First-principles data

Q: What does MS2 give for tetragonal Cr$_5$Rh intermetallic (space group P4/mmm, No. 123) (remark: doubtful)?
A: The net magnetic moment is 0.5 μB/atom.

Q: What does DFT (PBEsol) give for tetragonal Tl$_2$MnSiSe$_4$ (space group I-42m, No. 121)?
A: The transverse speed of sound in a polycrystal is 1.409 km/s and the elastic Debye temperature is 160.4 K.

Q: What does r2SCAN meta-GGA give for monoclinic palladium platinum carbide (Pd$_2$PtC$_2$) (space group C2, No. 5) (-4.5% (010) biaxial strain, out-of-plane dimension fixed)?
A: The mean distance to the nearest neighbour is 1.996 Å, the shortest distance from Pd to its first shell of neighbours is 1.979 Å and the longest distance from Pd to its first shell of neighbours is 2.138 Å.

Task: estimate the HSE06 hybrid DFT result for hexagonal caesium manganese bromide (space group P6$_3$/mmc, No. 194) (+2% (0001) biaxial strain, out-of-plane dimension fixed) (remark: not the ground state).
Answer: net magnetic moment 1.0 μB/atom